Ge2Ti2Te5 [P-3m1], +1.5% biaxial strain in the (11-20) plane, other dimensions held by LDA → density of states within about 0.2 eV of the Fermi energy 0.722 states/eV per atom
PbTiCl3I3, two-dimensional crystal, biaxial in-plane strain ε = -1.6% by PW91 (remark: doubtful) → VBM depth below vacuum 6.0 eV